DFT results

formula; system; functional; remark; adsorption energy of the reacted state relative to the gas-phase molecule (negative if exothermic) [eV]
atomic H adsorbed on Si(110), with one H on each top Si atom; coverage 0.80 per nm², reacted: H2 (with H from the surface, unbound); HSE06-D3//r²SCAN+rVV10; "not checked against measurements; other products may be lower"; -1.15